Computed values

When LaYSbBi (R3m, no. 160) is calculated with PET-OMAD-S (machine-learned potential), the frequency of the lowest Γ-point optical mode (negative values denote imaginary frequencies) is 82.44 cm⁻¹.
When HfTiNbPb (P4mm, no. 99) is calculated with DFT (PBEsol), the frequency of the lowest Γ-point optical mode (negative values denote imaginary frequencies) is 100.1 cm⁻¹.
When FePdAs (P4/nmm, no. 129) is calculated with PET-OMat-S (machine-learned potential), the frequency of the lowest Γ-point optical mode (negative values denote imaginary frequencies) is 73.99 cm⁻¹.
When Lu4InGaN2 (P-6m2) is calculated with DFT (PBEsol), the frequency of the lowest Γ-point optical mode (negative values denote imaginary frequencies) is 42.97 cm⁻¹.
When Ca2SrUO6 (R-3, no. 148) is calculated with PBEsol+U+D4, the frequency of the lowest Γ-point optical mode (negative values denote imaginary frequencies) is 126.4 cm⁻¹, the mean electronic dielectric constant ε_∞ is 3.905, the zero-frequency electronic refractive index (directional average) is 1.976 and the extraordinary minus ordinary refractive index is 0.069.
When Ag8InSn2 (C2/m, no. 12) is calculated with DFT (PBEsol), the frequency of the lowest Γ-point optical mode (negative values denote imaginary frequencies) is 55.28 cm⁻¹.
When Mg6RhPt5 (Cmmm, no. 65) is calculated with PET-MAD-S 1.6 (machine-learned potential), the frequency of the lowest Γ-point optical mode (negative values denote imaginary frequencies) is 71.23 cm⁻¹.
When Ti2NbNi3 (Amm2) is calculated with PET-OMat-S (machine-learned potential), the frequency of the lowest Γ-point optical mode (negative values denote imaginary frequencies) is 59.74 cm⁻¹.
When MgCoSn (P4/nmm, no. 129) is calculated with DFT (r2SCAN) (remark: doubtful), the frequency of the lowest Γ-point optical mode (negative values denote imaginary frequencies) is 94.44 cm⁻¹.
When MnCoSe2 (P-4m2, no. 115) is calculated with rVV10 (remark: doubtful), the frequency of the lowest Γ-point optical mode (negative values denote imaginary frequencies) is 106.1 cm⁻¹.
When HfTiRhAg3 (P4mm, no. 99) is calculated with SevenNet-l3i5 (machine-learned potential), the frequency of the lowest Γ-point optical mode (negative values denote imaginary frequencies) is 75.74 cm⁻¹.
We ran SevenNet-0 (machine-learned potential) on Cs5CuO2Te (P4/mmm, no. 123) and found that its frequency of the lowest Γ-point optical mode (negative values denote imaginary frequencies) is 28.58 cm⁻¹.
We ran DFT (PBEsol) on Fe5Pd (P-3m1, no. 164) and found that its frequency of the lowest Γ-point optical mode (negative values denote imaginary frequencies) is 29.36 cm⁻¹.
We ran MACE-MPA-0 (machine-learned potential) on ScRh4Ga3 (R-3m) and found that its frequency of the lowest Γ-point optical mode (negative values denote imaginary frequencies) is 100.9 cm⁻¹.
We ran DFT (PBEsol) on Zn3In2Se6 (R3, no. 146) and found that its frequency of the lowest Γ-point optical mode (negative values denote imaginary frequencies) is 44.36 cm⁻¹.
When hcp nickel (P63/mmc, no. 194) is calculated with PET-OMat-S (machine-learned potential), the frequency of the lowest Γ-point optical mode (negative values denote imaginary frequencies) is 130.8 cm⁻¹.